Calculated properties

| crystal | case | functional | remark | vertical IP [eV] |
|---|---|---|---|---|
| gaseous IrF6 | name: iridium hexafluoride | ωB97M-V//ωB97X-D3(BJ) | not checked against measurements; far from the other functionals; probably too low, as the hole spreads too widely | 13.71 |